DFT results

Compound  Symmetry  Theory  Reflectivity for light of wavelength 450 nm [%]  Reflectivity for light of wavelength 550 nm [%]  Reflectivity for light of wavelength 633 nm [%]  Reflectivity for light of wavelength 650 nm [%]
BaPb3-type yttrium trialuminide  -  DFT (r2SCAN)  64  59  58  58
LaNiRhSnP  P4/nmm  DFT (r2SCAN)  42  49  50  50
Fe2TaSn  Fm-3m  DFT (r2SCAN)  47  46  52  52
Mn3Ir  Pmmn  DFT (r2SCAN)  52  52  53  54